Calculated properties

## Al2BaTe4(101) surface (space group P4/nbm, no. 125), 13.1 Å thick film
DFT (PBEsol) results
surface energy: 0.49 J/m2

## CdCl6InRb(11-20) surface (space group P312, no. 149), 6.7 Å thick film
HISS results
remark: doubtful: it includes the strain energy of another functional's geometry
surface energy: 0.14 J/m2

## AsSc3Te(010) surface (space group P21/m, no. 11), 3.9 Å thick film
DFT (r2SCAN) results
surface energy: 1.04 J/m2

## InO3Rh perovskite(001) surface, 10.5 Å thick film
SevenNet-l3i5+D3(BJ) (machine-learned potential) results
surface energy: 1.42 J/m2

## Pt8Ag (space group I4/mmm), (100) surface, 5.0 Å film
DFT (PBEsol) results
surface energy: 2.41 J/m2

## PbFCl-type yttrium sulfide fluoride(100) surface, 3.7 Å thick film
r²SCAN+D3(BJ)+SOC results
remark: doubtful: it includes the strain energy of another functional's geometry
surface energy: 0.68 J/m2

## dicalcium manganate (Ca2MnO4) (space group Pbam, no. 55), (010) facet, 4.6 Å thick film
hybrid DFT (HSE06) results
surface energy: 1.71 J/m2

## AgCuLa(100) surface (space group C2/m, no. 12), 8.1 Å thick film
DFT (PBEsol) results
surface energy: 1.26 J/m2

## Sc4GaAlN2 (space group P-6m2), (11-20) surface, 6.4 Å film
DFT (r2SCAN) results
surface energy: 1.53 J/m2

## Al4N3P(11-20) surface (space group P3m1, no. 156), 8.2 Å thick film
DFT (PBEsol) results
surface energy: 1.02 J/m2

## Ag4CuIn (space group P3m1), (11-20) surface, 8.8 Å film
hybrid DFT (HSE06) results
remark: doubtful: it includes the strain energy of another functional's geometry
surface energy: 0.71 J/m2

## Ba7GaBi2O2 (space group I4/mmm), (100) surface, 7.9 Å film
DFT (PBEsol) results
surface energy: 0.53 J/m2

## Pb2S2SnTe(10-10) surface (space group P-3m1, no. 164), 7.4 Å thick film
PET-OMat-S (machine-learned potential) results
surface energy: 0.21 J/m2

## Pd2In (space group Pnma), (100) surface, 8.4 Å film
DFT (r2SCAN) results
surface energy: 1.26 J/m2

## CoRu4Ta2Ti3(110) surface (space group P4mm, no. 99), 8.6 Å thick film
DFT (r2SCAN) results
surface energy: 2.34 J/m2

## ordered In0.5GaAl0.5O3(001) surface (space group C2/c, no. 15), 7.8 Å thick film
hybrid DFT (HSE06) results
surface energy: 1.36 J/m2